Simulation summary

- Y14Al19B6 (P-3m1, No. 164): DFT-r2SCAN formation enthalpy -0.53 eV atom⁻¹
- Ni4Be3Ge (Im-3m, No. 229): DFT-r2SCAN formation enthalpy -0.34 eV atom⁻¹
- Y10Ge6C (P-31m): DFT-r2SCAN formation enthalpy -0.93 eV atom⁻¹
- AgScSeS (F-43m, No. 216): DFT-r2SCAN formation enthalpy -1.32 eV atom⁻¹
- ordered Ba0.5Ca0.5TiO3 (Amm2, No. 38): DFT-r2SCAN formation enthalpy -3.40 eV atom⁻¹
- ThAuSb (P4/nmm, No. 129): DFT-r2SCAN formation enthalpy -0.81 eV atom⁻¹
- KInS2 (I-42d, No. 122): DFT-r2SCAN formation enthalpy -1.13 eV atom⁻¹
- ZrZnGa2 (P4/mmm, No. 123): DFT-PBEsol formation enthalpy -0.54 eV atom⁻¹
- TiPd2Pt (I4/mmm, No. 139): DFT-r2SCAN formation enthalpy -0.76 eV atom⁻¹
- B20 cobalt monosilicide (P213, No. 198): DFT-r2SCAN formation enthalpy -0.48 eV atom⁻¹ [measured: formation enthalpy -100 kJ/mol (298 K)]
- BeGa2Se4 (I-42m, No. 121): DFT-r2SCAN formation enthalpy -0.78 eV atom⁻¹
- silver tetrachloroaurate (AgAuCl4) (I4/mcm, No. 140): r2SCAN+rVV10 formation enthalpy -0.55 eV atom⁻¹
- MgBe3Ge2O8 (P3, No. 143): r2SCAN+rVV10 formation enthalpy -2.35 eV atom⁻¹
- Bi12SiO20 (I23): DFT-r2SCAN formation enthalpy -1.47 eV atom⁻¹
- Sc2Zr2MoTc7 (Cm, No. 8): DFT-r2SCAN formation enthalpy -0.32 eV atom⁻¹
- rock-salt yttrium monosulfide: DFT-r2SCAN formation enthalpy -2.26 eV atom⁻¹
- K3S3Cl (Ama2, No. 40): r2SCAN+rVV10 formation enthalpy -1.29 eV atom⁻¹
- RbAlBr4 (I41/a): DFT-r2SCAN formation enthalpy -1.59 eV atom⁻¹
- Ag3VS4 (P-43m, No. 215): DFT-r2SCAN formation enthalpy -0.47 eV atom⁻¹
- LaCuSi (P-6m2, No. 187): DFT-r2SCAN formation enthalpy -0.65 eV atom⁻¹
- bismuth telluride (Bi2Te3) (R-3m, No. 166): HSE06+D3 formation enthalpy -0.26 eV atom⁻¹ [measured: formation enthalpy -77.4 kJ/mol (298 K)]
- Sb3O5F3 (P1): r2SCAN+D4 formation enthalpy -1.82 eV atom⁻¹
- bismuth manganite (BiMnO3) (R3c, No. 161): r2SCAN+rVV10 formation enthalpy -1.75 eV atom⁻¹
- Cs4ZnSbCl3 (Pmn21, No. 31): DFT-HSE06 formation enthalpy -1.52 eV atom⁻¹